r2SCAN+D3(BJ)-ATM predicts that neutral Va(F) in HfSF2 in P4/mmm (32-atom cell) has a total spin magnetic moment of the cell of 1 μB and a largest local magnetic moment (spin contribution) of 0.072 μB. PBEsol gives Al2B2P3N in Fmm2 a volume of 13.4 Å³/atom. PBEsol gives a sheet of MgI2 an ionisation energy of 6.39 eV. PBE predicts that zinc-blende FeN in F-43m (remark: doubtful) has a density of states within about 0.2 eV of the Fermi energy of 0.665 states/eV per atom and a mean Fermi velocity ⟨vF⟩ of 3.588 10⁵ m/s.